Computed values

Q: What does PBEsol give for IrLaSbO6 (space group P312) ((0001) in-plane biaxial strain of -3%)?
A: The electronic density of states near the Fermi level (within about 0.2 eV) is 0.570 states/eV per atom, the electron spin polarization in an energy window around E_F is -79.88 %, the largest atomic spin magnetic moment is 0.617 Bohr magnetons, the strain energy is 19.74 meV/atom and the mean biaxial stress (tension positive) is -7.411 GPa.

Task: estimate the LDA result for L1₁-ordered CuPt ((10-10) in-plane biaxial strain of -1.6%).
Answer: electronic density of states near the Fermi level (within about 0.2 eV) 0.408 states/eV per atom, average Fermi velocity 7.628 10⁵ m/s, strain energy 8.493 meV/atom and mean biaxial stress (tension positive) -6.535 GPa

Task: estimate the vdW-DF2 result for Ta2ReS2Se4 (space group P3m1).
Answer: electronic density of states near the Fermi level (within about 0.2 eV) 0.812 states/eV per atom

Task: estimate the SCAN result for BiSc2Y2Se3 (space group Cmmm) (in the Y2Sc2BiTe3 lattice).
Answer: electronic density of states near the Fermi level (within about 0.2 eV) 0.598 states/eV per atom